Computed values

Formula	System	Method	Remark	Result
subsurface interstitial H under the Si/Ti-terminated C54-TiSi2(131) surface	a < b < c axes, 1.4 H atoms/nm² coverage, favoured site at most 2.15 Å below the surface	BEEF-vdW on rescaled rev-vdW-DF2 geometries	the same calculation in rev-vdW-DF2 missed its lab check on pure metals	absorption energy of H relative to ½ H2(g) (negative = exothermic) 0.63 eV; E_rel with respect to H_ads 0.77 eV
interstitial C in the Ti(0001) subsurface	C: 1.9 at./nm², strongest-binding site 2.15–4.3 Å deep	rev-vdW-DF2	this method missed its lab check on pure metals; magnetic, but relaxed without spin	reaction energy for CH4(g) → C(absorbed) + 2 H2(g) (negative if exothermic) -0.75 eV; E_rel with respect to C_ads -1.14 eV
tetragonal MoSi2(110) (Mo/Si-terminated) with O in a subsurface interstitial site	O: 1.9 at./nm², strongest-binding site 2.15–4.3 Å deep	rev-vdW-DF2	this method missed its lab check on pure metals	energy change on absorbing O from H2O(g) and releasing H2(g) (negative if energetically favourable) 2.74 eV; E_rel with respect to O_ads 3.78 eV
interstitial P in the Pt(111) subsurface	P: 2.1 at./nm², strongest-binding site 2.15–4.3 Å deep	RPBE on rescaled rev-vdW-DF2 geometries	the same calculation in rev-vdW-DF2 missed its lab check on pure metals; a whole plane shifted sideways, so it may depend on the slab's size	reaction energy ΔE for PH3(g) → absorbed P + 3/2 H2(g) (ΔE < 0 exothermic) 0.26 eV; E_rel with respect to P_ads 2.23 eV